Within DFT-PBEsol, SrAuSn3 in I4mm is found to have a Drude plasma energy ħω_p averaged over directions of 4.743 eV, an in-plane Drude plasma frequency of 5.585 eV, a product of resistivity and electron mean free path, averaged over directions of 20.87 10⁻¹⁶ Ω m², a ρλ perpendicular to the c-axis of 15.54 10⁻¹⁶ Ω m² and a c-axis resistivity scaling figure of merit (ρ_0λ) of 66.37 10⁻¹⁶ Ω m².
Within DFT-PBEsol, SrPt4In in F-43m is found to have a Drude plasma energy ħω_p averaged over directions of 3.686 eV, a product of resistivity and electron mean free path, averaged over directions of 20.72 10⁻¹⁶ Ω m², a Hill-averaged Poisson ratio of 0.339, a longitudinal sound velocity v_l (polycrystalline) of 3.965 km s⁻¹, a polycrystalline transverse sound velocity of 1.957 km s⁻¹ and a Debye temperature from elastic constants of 247.3 K.
ZnLaSn in I4/mmm (on the lattice of MgLaSn) was studied in DFT-PBEsol, where its Drude plasma energy ħω_p averaged over directions equals 2.755 eV, its in-plane Drude plasma frequency equals 2.997 eV, its Drude plasma frequency for light polarized along c equals 2.189 eV, its product of resistivity and electron mean free path, averaged over directions equals 27.21 10⁻¹⁶ Ω m², its ρλ perpendicular to the c-axis equals 25.06 10⁻¹⁶ Ω m² and its c-axis resistivity scaling figure of merit (ρ_0λ) equals 32.86 10⁻¹⁶ Ω m².
Within DFT (r2SCAN), TiZr2Zn3 in P4/mmm (remark: doubtful) is found to have a Drude plasma energy ħω_p averaged over directions of 1.827 eV, an in-plane Drude plasma frequency of 1.891 eV, a Drude plasma frequency for light polarized along c of 1.690 eV, a product of resistivity and electron mean free path, averaged over directions of 50.83 10⁻¹⁶ Ω m², a ρλ perpendicular to the c-axis of 47.62 10⁻¹⁶ Ω m² and a c-axis resistivity scaling figure of merit (ρ_0λ) of 58.75 10⁻¹⁶ Ω m².
Within DFT-PBEsol, GaBNSb in P3m1 ((0001) in-plane biaxial strain of +1.2%) (remark: doubtful) is found to have a Drude plasma energy ħω_p averaged over directions of 2.735 eV, an in-plane Drude plasma frequency of 3.070 eV, a Drude plasma frequency for light polarized along c of 1.893 eV and a c-axis resistivity scaling figure of merit (ρ_0λ) of 73.30 10⁻¹⁶ Ω m².
Within DFT-PBEsol, Ta2VCN2 in Cm (lattice fixed to that of Ta2NbCN2) (remark: doubtful) is found to have a Drude plasma energy ħω_p averaged over directions of 3.357 eV.
Within DFT (r2SCAN), CuIn4 in Pm-3m is found to have a Drude plasma energy ħω_p averaged over directions of 7.234 eV and a product of resistivity and electron mean free path, averaged over directions of 10.91 10⁻¹⁶ Ω m².
BaSrCu2Zn2 in P-3m1 was studied in DFT (r2SCAN), where its Drude plasma energy ħω_p averaged over directions equals 4.606 eV, its in-plane Drude plasma frequency equals 5.253 eV, its Drude plasma frequency for light polarized along c equals 2.909 eV, its product of resistivity and electron mean free path, averaged over directions equals 17.51 10⁻¹⁶ Ω m², its ρλ perpendicular to the c-axis equals 13.90 10⁻¹⁶ Ω m² and its c-axis resistivity scaling figure of merit (ρ_0λ) equals 36.44 10⁻¹⁶ Ω m².
Within DFT-PBEsol, TiIr2In in I4/mmm (remark: doubtful) is found to have a Drude plasma energy ħω_p averaged over directions of 4.987 eV, an in-plane Drude plasma frequency of 2.489 eV, a product of resistivity and electron mean free path, averaged over directions of 14.56 10⁻¹⁶ Ω m² and a ρλ perpendicular to the c-axis of 56.66 10⁻¹⁶ Ω m².
LuAu2In2 in I4/mmm was studied in DFT-PBEsol, where its Drude plasma energy ħω_p averaged over directions equals 6.030 eV, its in-plane Drude plasma frequency equals 6.567 eV, its Drude plasma frequency for light polarized along c equals 4.780 eV, its product of resistivity and electron mean free path, averaged over directions equals 12.36 10⁻¹⁶ Ω m², its ρλ perpendicular to the c-axis equals 10.58 10⁻¹⁶ Ω m² and its c-axis resistivity scaling figure of merit (ρ_0λ) equals 18.59 10⁻¹⁶ Ω m².
Within DFT-PBEsol, TiZr2V in F-43m (remark: doubtful) is found to have a Drude plasma energy ħω_p averaged over directions of 5.267 eV and a product of resistivity and electron mean free path, averaged over directions of 6.353 10⁻¹⁶ Ω m².
MgScNi4 in F-43m was studied in DFT-PBEsol, where its Drude plasma energy ħω_p averaged over directions equals 3.785 eV, its product of resistivity and electron mean free path, averaged over directions equals 11.73 10⁻¹⁶ Ω m², its Hill-averaged Poisson ratio equals 0.286, its longitudinal sound velocity v_l (polycrystalline) equals 6.228 km s⁻¹, its polycrystalline transverse sound velocity equals 3.408 km s⁻¹ and its Debye temperature from elastic constants equals 482.8 K.
AgLaY in Cmcm was studied in DFT (r2SCAN) (remark: doubtful), where its Drude plasma energy ħω_p averaged over directions equals 3.241 eV and its product of resistivity and electron mean free path, averaged over directions equals 16.76 10⁻¹⁶ Ω m².
Within DFT (r2SCAN), ZrTa3Si2 in Fmm2 (remark: doubtful) is found to have a Drude plasma energy ħω_p averaged over directions of 3.898 eV.
RuZn2 in P4/mmm was studied in DFT (r2SCAN), where its Drude plasma energy ħω_p averaged over directions equals 5.338 eV, its in-plane Drude plasma frequency equals 5.570 eV, its Drude plasma frequency for light polarized along c equals 4.839 eV, its product of resistivity and electron mean free path, averaged over directions equals 11.39 10⁻¹⁶ Ω m², its ρλ perpendicular to the c-axis equals 10.56 10⁻¹⁶ Ω m² and its c-axis resistivity scaling figure of merit (ρ_0λ) equals 13.52 10⁻¹⁶ Ω m².
Within DFT-PBEsol, NiAu2Zn3 in P4/mmm (remark: doubtful) is found to have a Drude plasma energy ħω_p averaged over directions of 7.539 eV and an in-plane Drude plasma frequency of 7.868 eV.
Within DFT-PBEsol, Ti3GaC in Pm-3m is found to have a Drude plasma energy ħω_p averaged over directions of 3.023 eV, a product of resistivity and electron mean free path, averaged over directions of 15.53 10⁻¹⁶ Ω m², a Hill-averaged Poisson ratio of 0.237, a longitudinal sound velocity v_l (polycrystalline) of 7.577 km s⁻¹, a polycrystalline transverse sound velocity of 4.449 km s⁻¹ and a Debye temperature from elastic constants of 609.7 K.
Within DFT-PBEsol, AgAl5 in P1 (lattice fixed to that of MgAl5) is found to have a Drude plasma energy ħω_p averaged over directions of 9.578 eV and a product of resistivity and electron mean free path, averaged over directions of 6.804 10⁻¹⁶ Ω m².
Within DFT-PBEsol, LaNiAl in C2/m (remark: doubtful) is found to have a Drude plasma energy ħω_p averaged over directions of 3.088 eV.
Within DFT-PBEsol, CuPt3 in P4/mmm is found to have a Drude plasma energy ħω_p averaged over directions of 7.067 eV, an in-plane Drude plasma frequency of 7.471 eV, a Drude plasma frequency for light polarized along c of 6.181 eV, a product of resistivity and electron mean free path, averaged over directions of 4.959 10⁻¹⁶ Ω m², a ρλ perpendicular to the c-axis of 4.543 10⁻¹⁶ Ω m² and a c-axis resistivity scaling figure of merit (ρ_0λ) of 6.073 10⁻¹⁶ Ω m².
TaV2W3 in Amm2 (lattice fixed to that of TaNb2W3) was studied in DFT-PBEsol (remark: doubtful), where its Drude plasma energy ħω_p averaged over directions equals 5.793 eV.
In3Li in Pm-3m (lattice fixed to that of In3Ga) was studied in DFT (r2SCAN), where its Drude plasma energy ħω_p averaged over directions equals 8.720 eV and its product of resistivity and electron mean free path, averaged over directions equals 8.816 10⁻¹⁶ Ω m².
Within DFT-PBEsol, RuNi2Al3 in P-3m1 is found to have a Drude plasma energy ħω_p averaged over directions of 5.072 eV, an in-plane Drude plasma frequency of 5.030 eV, a Drude plasma frequency for light polarized along c of 5.156 eV, a product of resistivity and electron mean free path, averaged over directions of 10.63 10⁻¹⁶ Ω m², a ρλ perpendicular to the c-axis of 10.86 10⁻¹⁶ Ω m² and a c-axis resistivity scaling figure of merit (ρ_0λ) of 10.19 10⁻¹⁶ Ω m².
TaNb2W3 in Amm2 was studied in DFT (r2SCAN) (remark: doubtful), where its Drude plasma energy ħω_p averaged over directions equals 6.913 eV.
TaRu3B in Pm-3m was studied in DFT-PBEsol, where its Drude plasma energy ħω_p averaged over directions equals 3.920 eV, its product of resistivity and electron mean free path, averaged over directions equals 17.48 10⁻¹⁶ Ω m², its Hill-averaged Poisson ratio equals 0.236, its longitudinal sound velocity v_l (polycrystalline) equals 6.632 km s⁻¹, its polycrystalline transverse sound velocity equals 3.900 km s⁻¹ and its Debye temperature from elastic constants equals 546.6 K.
Within DFT-PBEsol, La2IrRh in Fm-3m is found to have a Drude plasma energy ħω_p averaged over directions of 3.183 eV, a product of resistivity and electron mean free path, averaged over directions of 24.36 10⁻¹⁶ Ω m², a Hill-averaged Poisson ratio of 0.435, a longitudinal sound velocity v_l (polycrystalline) of 3.418 km s⁻¹, a polycrystalline transverse sound velocity of 1.161 km s⁻¹ and a Debye temperature from elastic constants of 140.1 K.
ZrMoV4 in F-43m was studied in DFT-PBEsol, where its Drude plasma energy ħω_p averaged over directions equals 2.993 eV, its product of resistivity and electron mean free path, averaged over directions equals 10.78 10⁻¹⁶ Ω m², its Hill-averaged Poisson ratio equals 0.432, its longitudinal sound velocity v_l (polycrystalline) equals 5.561 km s⁻¹, its polycrystalline transverse sound velocity equals 1.929 km s⁻¹ and its Debye temperature from elastic constants equals 265.5 K.
CuAuSn in I4mm was studied in DFT (r2SCAN), where its Drude plasma energy ħω_p averaged over directions equals 7.468 eV, its in-plane Drude plasma frequency equals 8.009 eV, its Drude plasma frequency for light polarized along c equals 6.246 eV, its product of resistivity and electron mean free path, averaged over directions equals 10.88 10⁻¹⁶ Ω m², its ρλ perpendicular to the c-axis equals 9.640 10⁻¹⁶ Ω m² and its c-axis resistivity scaling figure of merit (ρ_0λ) equals 14.65 10⁻¹⁶ Ω m².
Within DFT-PBEsol, Au3Zn in Pm-3m is found to have a Drude plasma energy ħω_p averaged over directions of 7.710 eV, a product of resistivity and electron mean free path, averaged over directions of 8.935 10⁻¹⁶ Ω m², a Hill-averaged Poisson ratio of 0.435, a longitudinal sound velocity v_l (polycrystalline) of 3.351 km s⁻¹, a polycrystalline transverse sound velocity of 1.139 km s⁻¹ and a Debye temperature from elastic constants of 152.2 K.
Within DFT-PBEsol, Au3In2Sn in R32 is found to have a Drude plasma energy ħω_p averaged over directions of 7.205 eV, an in-plane Drude plasma frequency of 6.749 eV, a Drude plasma frequency for light polarized along c of 8.040 eV, a product of resistivity and electron mean free path, averaged over directions of 10.39 10⁻¹⁶ Ω m², a ρλ perpendicular to the c-axis of 11.84 10⁻¹⁶ Ω m² and a c-axis resistivity scaling figure of merit (ρ_0λ) of 8.340 10⁻¹⁶ Ω m².
CaSc2Au3 in P4/mmm (lattice fixed to that of CaY2Au3) was studied in DFT-PBEsol (remark: doubtful: a control may not isolate what it is meant to, or may not be quite as described), where its Drude plasma energy ħω_p averaged over directions equals 4.353 eV, its Drude plasma frequency for light polarized along c equals 2.880 eV, its product of resistivity and electron mean free path, averaged over directions equals 13.53 10⁻¹⁶ Ω m² and its c-axis resistivity scaling figure of merit (ρ_0λ) equals 22.82 10⁻¹⁶ Ω m².
orthorhombic RuB2 ((010) in-plane biaxial strain of +1%) was studied in DFT-PBEsol (remark: doubtful: the differences between the cells may be largely numerical noise or rounding), where its Drude plasma energy ħω_p averaged over directions equals 3.588 eV and its product of resistivity and electron mean free path, averaged over directions equals 18.36 10⁻¹⁶ Ω m².